Calculated properties

| formula | symmetry | case | method | remark | result |
|---|---|---|---|---|---|
| polar orthorhombic (Pca21) ZrO2 with Sc on 6.25% of the cation sites and Cl on 3.12% of the anion sites | - | stress-free, one quasi-random Zr30Sc2O62Cl2 cell, lowest unconstrained path found for polarization reversal in 32 formula units | HSE06 on r2SCAN+rVV10 geometries | not checked against measurements | polarization switching barrier 49.4 meV per formula unit |
| N on Si's site with added H near the interface of SiO2 on Si(001) (model 2) | - | 0.8 Å into the amorphous SiO2 from interface 1 | HISS | one site in one model; includes a wider rearrangement of the stack; its depth differs with its charge; not checked against measurements | dissociation energy for release of a free H atom, defect charge q = 0 in both initial and final states 5.25 eV; E_bind (isolated H atom reference, EF = E_CBM(Si), > 0 if bound) 4.09 eV |
| diffusion of the pair of substitutional Cl and a vacancy on Ru sites along the Σ5 (310)[001] symmetric tilt grain boundary in CsCl-type RuAl | - | - | r²SCAN | not checked against measurements; a path might leave an antisite behind | lowest-direction migration energy relative to bulk -0.65 eV; migration barrier in the easiest direction minus the bulk's, plus the segregation energy -3.11 eV |
| monoclinic ZrO2 | P21/c | Rh on Zr's site, charge +1, spin 1, about C1 symmetry, nucleus: O with 1 Rh at 1.91 Å and 2 Zr at 2.13 to 2.14 Å, 1.91 Å from the atom with the most spin, mean of 2 alike | r2SCAN on HSE06 geometries | - | e²qQ/h for ¹⁷O -6.14 MHz; local spin population from Voronoi analysis 0.096 electrons |
| clean TiN(100) | - | one impact of a neutral 35 eV Ar atom, incident along the normal, aimed at a point 0.1 Å from the highest atom, which is N, on a line that passes 0.10 Å from N at the top and 0.10 Å from Ti 2.2 Å below the top, slab at 0 K, depths below the host's highest atom, negative above it | r2SCAN molecular dynamics | one trajectory, not a mean | total kinetic energy of the slab atoms after 37.2 fs 15.72 eV; total kinetic energy of the slab atoms after 63.5 fs 10.25 eV; total kinetic energy of the slab atoms after 100.1 fs 15.52 eV; total kinetic energy of the slab atoms after 113.6 fs 14.35 eV; total kinetic energy of the slab atoms after 124.9 fs 14.23 eV; total kinetic energy of the slab atoms after 146.8 fs 12.03 eV |
| InGaZnO4 | P2/m | Ga on Zn's site next to Zn on Ga's site, with its cations ordered, net spin 1 μB at charge +1 and 0 μB at charge 0, in a metastable form at charge +1 | DD-r2SCAN | - | generalized coordinate change ΔQ, charge states +1/0 3.27 amu^½ Å; largest shift in atomic position between the relaxed +1 and 0 charge states 0.18 Å |
| an extra In atom in amorphous HfO2 | - | charge 0, mean over cells' lowest sites | HSE06 on r2SCAN geometries | not checked against measurements; a learned potential made the glass; charge or spin leaves the guest in some cells | solution energy relative to a free In atom 0.63 eV |
| BN | F-43m | C on N's site next to a vacancy of N, charge -1, spin 1/2, about Cs symmetry, nucleus: B with 3 N at 1.53 to 1.60 Å, with the most spin | DD-PBE0 on HSE06 geometries | - | ¹¹B Fermi contact term A_iso 191 MHz; axial part b of the boron-11 hyperfine tensor (where A∥ = a + 2b) 20.4 MHz; local spin population from Voronoi analysis 0.296 electrons |
| ZrSiO4 | #141 | Ta substituting for Si (Ta_Si) | r2SCAN with HSE06 band edges | the carriers may be the host's own; a charge may not be stable; a further charge may be stable; this method missed its lab check | lowest stable charge state -3 e |
| V_O carrying 2 extra F atoms near the Si4O5N2/Si(001) heterointerface | - | 4.7 Å into the amorphous Si4O5N2 from interface 1 | r²SCAN | one site in one model; its depth differs with its charge; not checked against measurements | total binding energy with respect to 2 isolated F atoms (positive = stable), with the charge state held at 0 12.87 eV; energy to remove 2 F atoms to the free-atom limit, Fermi level at the Si midgap 12.87 eV; binding energy of 2 F atoms with respect to free atoms, positive for bound, Fermi level at the Si conduction-band edge 12.87 eV |
| reaction MoH2(EtCp)2* → MoH2(EtCp)* + (EtCp)* on Mo(110) | - | - | harmonic transition-state theory on RPBE//rev-vdW-DF2 | an adsorbate's ring lies on the surface, and has nearly left its metal; it probably has a faster way to split | log10(kf/s⁻¹) at 200 °C 8.1; log10(kf/s⁻¹) at 300 °C 8.9; log10(kf/s⁻¹) at 400 °C 9.5 |
| Pd2In | Pnma | - | GGA-PBEsol | not checked against measurements | electron-phonon coupling constant λ 0.239; λtr (∥ a) 0.261; transport electron-phonon coupling constant λtr along b 0.231; c-axis transport electron–phonon coupling constant 0.249; logarithmic mean phonon energy, ω_log 11.5 meV |
| Rh(cod)Cp adsorbed on Rh(111) precovered with 7.6 CO per nm² | - | 1.57 nm² cell, cod: 1,5-cyclooctadiene | rev-vdW-DF2 | this method missed its lab check on clean surfaces | formation energy (against Rh(cod)Cp(g)) -2.49 eV; change in adsorption energy relative to the clean surface (positive = weaker binding) -0.94 eV |
| MgO | - | He_i migration, path: the lowest for long-range travel, charge 0 | r²SCAN | not checked against measurements | lowest principal component of the activation elastic dipole tensor, transition state minus the orientation average of the ground state (positive if the crystal expands) -5.9 eV; middle principal value of the elastic dipole difference between the transition state and the orientational average of the ground state, positive for expansion 4.1 eV; largest eigenvalue of ΔPij = Pij(saddle) − ⟨Pij(ground state)⟩ averaged over orientations (positive for lattice expansion) 11.9 eV |
| a-In-Zn-O (cation ratio In:Zn = 1:2) | - | O atom (bonded to 4 Zn; 2.56 Å from the defect) at interstitial H (charge -1; as H on metal; nearest metals Zn at 1.6 Å, In at 2.2 Å, Zn at 2.4 Å, Zn at 3.1 Å and In at 3.3 Å) | r²SCAN | not checked against measurements; a learned potential made the glass; usually not the lowest form at this charge; without the cell's charged background, about 0.2 eV higher per unit of positive charge; with the core hole its sign may differ | O 1s XPS binding energy shift (initial-state approximation) referenced to the mean of all O sites in the defect-free film -0.39 eV; ΔEB(O 1s, initial state) with respect to the same site in the defect-free cell -0.13 eV |
| a-Ga-Zn-O (cation ratio Ga:Zn = 1:2) | - | Ga atom (neighbours O at 1.75, 1.78 and 1.80 Å; nearest metal Zn at 3.12 Å; 2.46 Å from the defect) at an O vacancy (charge +2; the missing O was bonded to 1 Ga and 2 Zn; nearest metals Zn at 2.1 Å, Zn at 2.1 Å, Ga at 2.5 Å, Zn at 2.9 Å and Zn at 3.3 Å) | HSE06 ΔSCF on r2SCAN geometries | not checked against measurements; a learned potential made the glass; includes a lasting rearrangement of the glass; without the cell's charged background, about 0.2 eV higher per unit of positive charge | Ga 2p core-level shift (CLS) from the mean Ga binding energy in the pristine film 1.07 eV |
| hydroxylated α-Al2O3(0001), with 15.3 bridging OH per nm² | - | C atom (in a molecule with no bond to the surface; bonded to 3 H and C) of intact adsorbed EtCOOH, coverage 0.73 per nm² | r2SCAN ΔSCF on r2SCAN+rVV10 geometries | - | EB(C 1s) (adsorbate-free surface E_vac = 0, calibrated to one experimental line) 290.08 eV |
| gas-phase ion-pair formation e⁻ + BCl(NMe2)2 → B(NMe2)2⁺ + Cl⁻ + e⁻ | - | - | CCSD(T)//ωB97X-D3(BJ) | not checked against measurements | minimum energy thermochemically required for the reaction at 0 K 6.61 eV |
| amorphous Ga-Zn oxide (Ga:Zn = 1:1) | - | O atom (neighbours Ga at 1.90 Å (which has 4 O), Ga at 1.97 Å (5 O), Zn at 2.01 Å (4 O), Zn at 2.12 Å (5 O)), defect-free, quenched sample 2, rearranged to a lower form, 1 eV broadening, energy scale calibrated to ZnO's measured peak | r2SCAN with a full core hole | not checked against measurements; a learned potential made the glass | O K-edge XAS peak cross-section (1st of 3 peaks) 1.34 Mb; maximum cross-section σ_max of O K-edge absorption peak 2 of 3 1.07 Mb; peak absorption cross section σ_peak at the oxygen K edge (3rd peak out of 3) 0.40 Mb |
| bare rutile TiO2(110) | - | ordered monolayer of the phosphonic acid C11H25O4P (R-PO(OH)2 → RPO3H* + H*, R = 11-hydroxyundecyl, H* on a surface anion) | optB88-vdW on rev-vdW-DF2 geometries | this kind of calculation missed its lab check; sensitive to the slab's thickness; at one density or more, not every molecule is bonded to the surface; at one density or more, protons moved, so the layer isn't quite the equation's product | surface density that minimises the energy per adsorbed molecule (2.61, 3.49 and 5.23 compared) 2.61 molecules/nm² |
| amorphous In2O3 | - | O atom (bonded to 4 In; 3.01 Å from the defect) at an O vacancy with one H 3.3 Å away (charge -1; as H on metal; the missing O was bonded to 3 In; the metals nearest to the vacant site are In at 1.4 Å, In at 1.9 Å, In at 2.3 Å, In at 3.1 Å and In at 3.8 Å) | r²SCAN | such values missed their lab check; a learned potential made the glass; metals trap two of the electrons, and in HSE06 such forms are almost never as stable as charge +1 | nuclear quadrupole coupling constant C_Q of ¹⁷O -1.05 MHz; η (EFG) 0.50 |
| a-In-Zn-O (cation ratio In:Zn = 1:1) | - | O atom (of those within 4 Å) whose 1s level changes most at an O vacancy holding one H (charge +1) | r²SCAN | such values missed their lab check; a learned potential made the glass; some sites aren't minima in HSE06; some sites include a lasting rearrangement of the glass | ¹⁷O C_Q magnitude (mean of the 3 sites with 1 In and 3 Zn neighbors) 2.64 MHz |
| 4H-SiC | - | N-O pair (N_C–O_C), on the hexagonal site of C and the quasi-cubic site of C, net spin 0 μB at charge +1 and 1 μB at charge 0, in a metastable form at charge +1 | DD-r2SCAN | one charge is never the lowest (negative U); other motions may carry the capture; the carrier changes its orbital on the way; from an extrapolated curve; such barriers missed their lab check, and real ones can be far lower | Marcus hole-capture barrier, q = 0 1.01 eV |
| In-Ga-Zn oxide (amorphous, 2:1:2 metal atomic ratio) | - | Zn atom (neighbours O at 1.94, 1.97, 1.98 and 2.00 Å; nearest metal Ga at 3.00 Å; 2.6 Å from the defect) at interstitial H (charge +1; as a hydroxyl; nearest metals Ga at 2.5 Å, Ga at 2.5 Å, Zn at 2.6 Å, In at 2.7 Å and In at 2.7 Å) | r2SCAN ΔSCF | not checked against measurements; a learned potential made the glass; includes a lasting rearrangement of the glass; without the cell's charged background, about 0.2 eV higher per unit of positive charge | Zn 2p core-level shift (CLS) from the mean Zn binding energy in the pristine film -0.08 eV |
| a-Ga-Zn-O (cation ratio Ga:Zn = 2:1) | - | Zn atom (bonded to 4 O at 1.92 to 2.09 Å), defect-free, quenched sample 3 | LAK on r2SCAN geometries | such values missed their lab check; a learned potential made the glass | ⁶⁷Zn quadrupolar coupling constant C_Q -15.2 MHz |
| In-Ga-Zn oxide (amorphous, 1:4:1 metal atomic ratio) | - | Zn atom (bonded to 5 O at 1.99 to 2.08 Å), defect-free, quenched sample 5 | r2SCAN with semicore states | such values missed their lab check; a learned potential made the glass | ⁶⁷Zn quadrupolar coupling constant C_Q 17.9 MHz |
| In-Ga-Zn oxide (amorphous, 3:1:1 metal atomic ratio) | - | In atom (bonded to 5 O and 1 H; to 5 O without the defect; 2.22 Å from the defect) at an O vacancy with one H 2.9 Å away (charge -1; as H on metal; the missing O was bonded to 2 In, 1 Ga and 1 Zn; the metals nearest to the vacant site are Ga at 1.4 Å, In at 2.0 Å, In at 2.2 Å, Zn at 2.4 Å and Ga at 3.2 Å) | HSE06 on r2SCAN geometries | such values missed their lab check, which had only other elements; a learned potential made the glass; the structure isn't a minimum in HSE06; it may ionize in a larger cell; metals trap two of the electrons, and in HSE06 such forms are almost never as stable as charge +1 | ¹¹⁵In quadrupole coupling C_Q (eQV_zz/h) 252 MHz |
| P substituting for Se in an isolated 2H-WSe2 monolayer biaxially stretched by 4% | - | - | r2SCAN+rVV10 | not checked against measurements | formation energy when neutral (from black P and solid Se) 1.36 eV |
| monoclinic Ga2O3 | - | Li-vacancy pair (Li_Ga–V_O), charge +1, spin 1/2, on the Ga site with 4 O at a mean 1.84 Å and the O site with 3 Ga at a mean 1.91 Å, about C1 symmetry, nucleus: O with 1 Li at 1.87 Å and 2 Ga at 1.89 to 2.03 Å, with the most spin | HSE | - | isotropic ¹⁷O HFCC -56.4 MHz; ¹⁷O dipolar hyperfine coupling T (A∥ = a_iso + 2T) -126 MHz; e²qQ/h for ¹⁷O -12.5 MHz; quadrupole asymmetry parameter 0.51; local spin population from Voronoi analysis 0.823 electrons; PAW-sphere s spin population of the atom 0.013 electrons |
| InAlP2 | P-4m2 | Pd on Al's site | DD-RSH-CAM | less sure for a partly filled d or f shell | (0/+1) thermodynamic transition level above the valence band edge 0.32 eV; (0/+1) thermodynamic transition level below the conduction band edge 2.05 eV; (-1/0) thermodynamic transition level above the valence band edge 0.82 eV; (-1/0) thermodynamic transition level below the conduction band edge 1.55 eV; (-2/-1) thermodynamic transition level above the valence band edge 1.60 eV; (-2/-1) thermodynamic transition level below the conduction band edge 0.77 eV |
| perovskite CaTiO3:La,Sc (4 La_Ca + 4 Sc_Ti per 8 f.u.) | - | one quasi-random cell, stress-free, space group P1 | r2SCAN+rVV10 | not checked against measurements | ECN of La 7.4; maximum displacement of lanthanum atoms from their ideal sites 0.25 Å; average distance from Ti to its bonded neighbors 1.958 Å; minimum Ti bond distance d_min 1.885 Å; ECN of Ti 5.7; maximum displacement of titanium atoms from their ideal sites 0.13 Å |
| In-Ga-Zn oxide (amorphous, 2:3:1 metal atomic ratio) | - | O atom (bonded to 3 Ga; 3.39 Å from the defect) at interstitial H (charge -1; as H on metal; nearest metals In at 1.7 Å, In at 3.0 Å, Ga at 3.1 Å, Ga at 3.3 Å and Ga at 3.6 Å) | HSE06 on r2SCAN geometries | such values missed their lab check; a learned potential made the glass; usually not the lowest form at this charge | nuclear quadrupole coupling constant C_Q of ¹⁷O 5.31 MHz |